## W(110) (clean surface), reaction MoCl5 → MoCl4* + Cl* at a full inhibitor layer of 1,3-dimethylimidazol-2-ylidene (bound by IMe → C5H7N2* + ½ H2; 3.4 per nm²), less one molecule per cell,, 1.48 nm² surface unit cell
r2SCAN+rVV10 results
remark: an unconfirmed saddle
Bader charge on the reacting Mo atom in the transition state: 0.95 e
Bader charge on the reacting Cl atom in the transition state: -0.65 e

## Mo(110) (clean surface), reaction SiMe2(nBu)(NMe2) → C8H20NSi* + H* (by C-H scission; SiMe2(nBu)(NMe2) = butyl(dimethylamino)dimethylsilane), 1.12 nm² surface unit cell
r2SCAN+rVV10 results
remark: crowded by its periodic images
Bader charge on the reacting Mo atom in the transition state: 0.23 e
Bader charge on the reacting C atom in the transition state: -1.03 e
Bader charge on the reacting H atom in the transition state: -0.17 e